Simulation summary

Calculations on Ni4BSi (space group #123) with MACE-MPA-0 (machine-learned potential) yield a formation enthalpy of -0.3 eV per atom.
Calculations on AgGaSe2 (space group #72) with DFT-r2SCAN yield a harmonic mean of the directional hole effective masses of 0.901 mₑ.
Calculations on TaW4MoN6 (space group #187) (+1.5% (11-20) biaxial strain) with DFT-PBEsol yield an electronic density of states near the Fermi level (within about 0.4 eV) of 0.488 states/eV per atom, a strain energy of 10.67 meV atom⁻¹ and a mean biaxial stress (tension positive) of 11.64 GPa.
With DFT-PBEsol, we obtain for La2Cu2AlGa5 (space group #38) a lattice constant a of 6.029 Å, a lattice parameter b of 6.023 Å, a c lattice constant of 10.29 Å, a calculated density of 6.938 g cm⁻³ and an average nearest-neighbor distance of 2.561 Å.
With DFT-HSE06, we obtain for Sc2Zn2O5 (space group #164) a calculated direct gap E_g,dir of 4.181 eV.
With DFT-r2SCAN, we obtain for Ta7Ni (space group I4/mmm) (at 1.5 GPa) a mean atomic volume of 17 Å³ per atom.
Calculations on Ag4Co (space group #72) (under uniaxial strain of +1.5% in the [100] direction) with r²SCAN+SOC yield an electronic density of states near the Fermi level (within about 0.2 eV) of 0.433 states/eV per atom, a maximum local spin moment of 1.938 Bohr magnetons and a magnitude of the largest atomic orbital magnetic moment of 0.078 Bohr magnetons.
With WC, we obtain for Rh5Fe (space group #123) (remark: not the ground state; doubtful) an E_MCA (positive: easy axis, negative: easy plane) of -0.029 meV atom⁻¹ and a magnetocrystalline anisotropy energy density (positive for an easy axis) of -0.359 MJ/m³.
With DFT-PBEsol, we obtain for MgSn2PbTe4 (space group #10) a calculated density of 6.655 g cm⁻³, an average nearest-neighbor distance of 3.082 Å, a lattice constant a of 7.623 Å, a lattice parameter b of 4.428 Å, a c lattice constant of 7.680 Å and a lattice angle β of the conventional cell of 109.5 degrees.
With DFT-PBEsol, we obtain for Au8Cd3 (space group #12) a calculated band-gap energy of 0.0 eV.
Calculations on Mg8Pd2Ag4SnSi (space group #12) (under an applied pressure of 3 GPa) with DFT-PBEsol yield a mean atomic volume of 17 Å³ per atom.
Calculations on Pb8S5SeTe2 (space group #10) (under uniaxial strain of +4.5% in the [001] direction) with PET-MAD-S 1.6 (machine-learned potential) yield a mean atomic volume of 29 Å³ per atom.
Calculations on Li4HF3 (space group Pm-3m) (-0.75% uniaxial strain along [111]) with DFT (LDA) (remark: doubtful) yield a CBM effective mass of 1.32 mₑ.
Calculations on PbCdSSe (space group #166) with DFT-PBEsol yield a calculated band-gap energy of 0.4 eV.
With HLE16, we obtain for Y2Ga4ScAlN8 (space group #38) (under uniaxial strain of -1% in the [001] direction) a median energy of optical excitations of 6.597 eV.
Calculations on Co2AlSi (space group #225) (in the ferromagnetic phase) with DFT-r2SCAN yield a net magnetic moment μ of 0.3 μB per atom.
With r²SCANh, we obtain for SnPb2TeO4Br2 (space group #38) (+1.2% (100) biaxial strain) a calculated band-gap energy of 2.3 eV.
Calculations on A-type Y2O3 (space group P-3m1) (-3.6% uniaxial strain along [1-100]) with TM yield a CBM effective mass of 0.81 mₑ.
Calculations on CsKPb2As2 (space group #156) with rSCAN yield a CBM effective mass of 0.49 mₑ.
Calculations on ordered In0.25Ga0.75S (space group #160) with HSE06+D3(BJ) yield a CBM effective mass of 0.21 mₑ.
Calculations on C5H8NO3PS (space group #14) (under an applied pressure of 1.5 GPa) with DFT (LDA) (remark: doubtful) yield a CBM effective mass of 7.00 mₑ.
With DFT-r2SCAN, we obtain for La2Sc3Ga2N7 (space group #107) a formation enthalpy of -1.3 eV per atom.
With BEEF-vdW, we obtain for Ta2OsIr2NiZn2 (space group #21) (ordered C222 structure) (remark: doubtful: it includes the strain energy of another functional's geometry) a formation enthalpy of -0.3 eV per atom.
Calculations on MgHfNi4 (space group F-43m) (-3.6% biaxial strain in the (001) plane) with PET-MAD-S 1.6 (machine-learned potential) yield a strain energy of 29.54 meV atom⁻¹ and a mean biaxial stress (tension positive) of -10.86 GPa.
Calculations on CoRh3Sb4S4 (space group #146) (constrained to the CoRh3As4S4 lattice) with rSCAN yield a CBM effective mass of 1.97 mₑ.
With HSE06+D3(BJ), we obtain for C8H7AsO2 (space group #4) (remark: doubtful) a harmonic mean of the directional hole effective masses of 7.816 mₑ.
With PET-OMat-S (machine-learned potential), we obtain for Cs2KCoC6N6 (space group #225) (remark: without LO-TO splitting) a highest optical phonon frequency at Γ of 2198 cm⁻¹.
Calculations on SnBrI (space group #62) (+1.5% (001) biaxial strain) with DFT-HSE06 yield a calculated direct gap E_g,dir of 3.063 eV.
With SevenNet-0 (machine-learned potential), we obtain for Ge6SnSSe6 (space group #160) a formation enthalpy of -0.3 eV per atom.
With DFT-PBEsol, we obtain for LaAlGeN2O2 (space group P3m1) a lowest zone-center optical phonon frequency (negative if imaginary) of -142.6 cm⁻¹, an average high-frequency dielectric constant of 6.833 and a n_∞ (orientational average) of 2.614.
Calculations on Sr2MgCd3Sb2Bi2 (space group #8) with HLE17 yield a calculated direct gap E_g,dir of 0.327 eV.
Calculations on Ag2CoSnS4 (space group I-4) (+0.5% biaxial strain in the (001) plane) with DFT-HSE06 yield a maximum local spin moment of 2.577 Bohr magnetons, a strain energy of 0.180 meV atom⁻¹ and a mean biaxial stress (tension positive) of 0.258 GPa.